Q: What does RPBE-D3(0) on r2SCAN+rVV10 geometries give for one Si atom on free-standing monolayer h-BN with a single B vacancy whose 3 rim atoms are replaced by O (remark: barely checked against measurements)?
A: The binding energy at the most stable site (relative to the free atom, positive if bound) is 0.91 eV and the energy relative to an adatom on the pristine sheet, at its deepest site is -0.25 eV.

Q: What does r2SCAN+rVV10 give for polar orthorhombic (Pca21) ZrO2 with Er on 6.25% of the cation sites and compensating vacancies on 1.56% of the O sites ((001) film at +2% biaxial strain, one quasi-random Zr30Er2O63 cell, uniform polarization reversal through the tetragonal structure) (remark: not checked against measurements; the tetragonal structure is no minimum here, so the path may pass by others)?
A: The barrier height for polarization switching is 32.7 meV per formula unit, the ΔE(reversed − initial), same dopant site occupancy is 11.0 meV per formula unit and the spontaneous polarization P_s (half the switched charge along c) is 41.3 μC cm⁻².

Task: estimate the HSE06 hybrid DFT result for the point defect V(Ga) in zinc-blende GaSb [#216] (M_tot = 1 μ_B at q = -2, M_tot = 0 μ_B at q = -3).
Answer: configuration-coordinate difference ΔQ between the q = -2 and q = -3 equilibrium geometries 2.49 amu^½ Å and maximum atomic displacement between charge states -2 and -3 0.09 angstrom

Task: estimate the RPBE//rev-vdW-DF2 result for Ir(CH2CHCH2)3* → Ir(CH2CHCH2)2(CH2CHCH)* + H* on Ir(211) precovered with 2.2 CH2CHCH2/nm² (in-plane cell area 1.82 nm²) (remark: the reactant is unbound in this method, so this means little).
Answer: activation barrier relative to the adsorbed reactant 0.25 eV

Q: What does r2SCAN on HSE06 geometries give for the (Si(Al) + V(O)) complex in theta-Al2O3 (charge 0, spin 1/2, on the Al site with 4 O at a mean 1.77 Å and the O site with 3 Al at a mean 1.79 Å, about C1 symmetry, nucleus: O with 3 Al at 1.75 to 1.88 Å, 1.87 Å from the atom with the most spin) (remark: in a test radical the isotropic part was over 25% off the all-electron value)?
A: The isotropic ¹⁷O HFCC is -47.7 MHz and the electron–nuclear dipolar coupling constant T for ¹⁷O (A∥ = A_iso + 2T) is -6.93 MHz.

Task: estimate the HSE06 hybrid DFT result for the (C(O) + Cu(i)) complex in alpha-quartz SiO2 (M_tot = 2 μ_B at q = +1, M_tot = 1 μ_B at q = 0) (remark: the spin is unsure; one vibration describes it poorly; such barriers missed their lab check, and real ones can be far lower).
Answer: electron capture barrier from Marcus theory (initial charge state +1) 2.43 eV and hole capture barrier from Marcus theory (initial charge state 0) 0.75 eV

Task: estimate the r2SCAN on r2SCAN+rVV10 geometries result for the reaction Si-Si + H2S → Si-SH + H-Si of one molecule with one Si-Si bond in non-crystalline SiC hydrogenated to 42 at.% H (cell formula Si40C44H60) (at a single typical bond 2.39 Å long, where the attacked atom has 1 Si–H, 2 Si–C and 1 Si–Si bonds and the leaving atom has 2 Si–C and 2 Si–Si, its back-bonds at 95°, 115° and 130° to the reacting bond) (remark: not checked against measurements; the glass is a bond-switching model).
Answer: pre-reaction complex (PRC) formation energy from the free gas molecule and the empty glass host 0.69 eV

Task: estimate the r2SCAN meta-GGA result for the (Sc(Hf) + Sc(Hf)) complex in ordered Hf0.5Zr0.5O2 [#7] (ordered phase of the alloy, minimum-energy defect configuration at each q) (remark: not checked against measurements).
Answer: lowest principal elastic dipole moment at charge 0 (positive sign: defect expands the lattice) -1.8 eV, intermediate eigenvalue of the elastic dipole tensor in charge state 0 (positive for lattice expansion) 7.1 eV and largest principal value of the elastic dipole tensor in charge state 0 (positive for lattice expansion) 10.5 eV

Q: What does binary-encounter-Bethe (BEB) theory on G0W0 levels//ωB97X-D3(BJ) give for gaseous CoI(CO)2 (name: dicarbonyliodocobalt) (remark: not checked against measurements)?
A: The total cross section for ionization by electron impact at 10 eV is 0.558 Å², the total cross section for ionization by electron impact at 12 eV is 1.76 Å², the total cross section for ionization by electron impact at 15 eV is 3.46 Å², the total cross section for ionization by electron impact at 20 eV is 5.99 Å², the total cross section for ionization by electron impact at 30 eV is 10.2 Å² and the total cross section for ionization by electron impact at 50 eV is 13.7 Å².

Task: estimate the r2SCAN+rVV10 result for the etch step (*Si)SiH2F + H(g) → *Si• + SiH3F(g) (H• breaking the last Si-Si back bond) on H-covered Si(111) with one adatom bound to each topmost Si (simulation cell of 1.15 nm²) (remark: this method missed its lab check on barriers; no saddle was found; semilocal DFT tends to lower or remove radicals' barriers).
Answer: activation energy relative to the start of the reaction path 0.00 eV and overall reaction barrier, taken as the greatest climb from any state to a later one on the energy profile including desorption 0.21 eV

Q: What does r2SCAN meta-GGA give for the (110) surface of ScN [Fm-3m] (15.9 Å slab, with a stepped cut in a cell of 4.50 × 6.36 Å, for the Sc atom 0.02 Å below the outermost atom)?
A: The partial charge from Bader analysis is 1.82 e and the minimum Sc-N distance is 2.073 angstrom.

Q: What does r2SCAN meta-GGA give for a pair of substitutional In and Ni atoms on the Ag sublattice of Ag [#225] (supercell, N_sites = 108) (remark: not checked against measurements; only an order of magnitude, with no vibrational entropy)?
A: The log10 of the equilibrium association constant K = [XY]/([X][Y]) in dilute solution at 100 °C (pair and free-solute concentrations per host atom) is 2.5 and the log10 of the equilibrium association constant K = [XY]/([X][Y]) in dilute solution at 400 °C (pair and free-solute concentrations per host atom) is 1.9.

Task: estimate the r2SCAN meta-GGA result for a Zn atom (with a share of the trapped electrons; neighbours O at 1.99, 2.03 and 2.10 Å; nearest metal Zn at 2.64 Å; 2.45 Å from the defect) at interstitial H (charge -1; as a hydroxyl; nearest metals Zn at 2.4 Å, Zn at 2.6 Å, Zn at 2.6 Å, Zn at 2.6 Å and Zn at 2.7 Å) in amorphous ternary oxide containing gallium and zinc in a mole ratio of 1 to 2 (remark: not checked against measurements; a learned potential made the glass; metals trap two of the electrons, and in HSE06 such forms are almost never as stable as charge +1; includes a lasting rearrangement of the glass; without the cell's charged background, about 0.2 eV higher per unit of positive charge; with the core hole its sign may differ).
Answer: Zn 1s BE shift (initial state only) vs. mean Zn BE of the defect-free film 0.67 eV and Zn 1s BE shift (initial state only, same atom, defective minus pristine) 0.66 eV

Q: What does DFT (PBEsol) give for the band of the C-H stretch of CH3 bonded to N (the lower in wavenumber of 2 such; one mode per cell) at the reacting site after the step SiMe3(NMe2) → SiMe3* + NMe2* on bare (110) facet of InP (in-plane cell area of 1.5 nm²) (remark: the product may have lower forms)?
A: The ω_harm is 2825 cm^-1.

Q: What does TASK on r2SCAN geometries give for heavily Pb-doped Si3Ge (P-4m2) with 2.08% substitution on the Si sublattice (7.5×10²⁰ cm⁻³) (ordered alloy, periodic neutral dopants, site beside 2 Si and 2 Ge, undoped r2SCAN lattice, site symmetry mm2, no SOC) (remark: not checked against measurements; another form is close in energy, and other methods may prefer it)?
A: The calculated HOMO–LUMO gap of the doped supercell over the sampled k-points is 0.701 eV.

Task: estimate the LC-ωPBE-D3(BJ)/SMD//B3LYP-D4 result for Si-N bond breaking by acid hydrolysis (H3O⁺ in water, Si3N4 cluster model Si(NH2)2(OH)-NHSiH3) (with 4 extra explicit water molecules and 1 M etchant, via an associative route) (remark: this method missed its lab check; in ωB97M-V/SMD it lies below a neighboring minimum, so is no barrier from that side).
Answer: Gibbs free energy of the second transition state (H transfer) relative to the separated reactants at 25 °C -20.5 kJ mol⁻¹ and Gibbs free energy change at 25 °C from the separated reactants to the third transition state (2 H transfers) -16.0 kJ mol⁻¹